{"formula": "orthorhombic O4Zn2Zr", "sg": "Pbam, No. 55", "xc": "DFT (LDA)", "harmonic average of the effective mass of holes over crystal directions [m₀]": 1.462}